First-principles data

HSE06 run on Ag1 O1 (P42/mmc, #131) finished: magnetization M = 0.00 μB/atom